{"formula": "(V_N + H) near the interface of GaN(0001) with overlying Al2SiO5", "case": "depth 0.8 Å in the GaN, N-polar (000-1) face against Al2SiO5, interface 2", "xc": "HSE06 hybrid DFT", "remark": "one site in one model; includes a wider rearrangement of the stack; the passivant doesn't stay bonded at the defect; its depth differs with its charge; not checked against measurements", "hydrogen binding energy relative to the interstitial 5.1 Å inside GaN, with the Fermi level at the valence band maximum of GaN (positive if bound) [eV]": 1.22, "hydrogen binding energy (> 0 if bound) relative to the interstitial 5.1 Å within GaN, EF at mid-gap of GaN [eV]": 1.54}
{"formula": "Si on Ga's site with added H near the interface of Al2O3 on GaN(0001)", "case": "depth 0.9 Å in the GaN, Ga-polar (0001) face against Al2O3, interface 1", "xc": "r2SCAN meta-GGA", "remark": "one site in one model; the passivant doesn't stay bonded at the defect; not checked against measurements", "hydrogen binding energy relative to the interstitial 5.1 Å inside GaN, with the Fermi level at the valence band maximum of GaN (positive if bound) [eV]": 0.85, "hydrogen binding energy (> 0 if bound) relative to the interstitial 5.1 Å within GaN, EF at mid-gap of GaN [eV]": 0.85}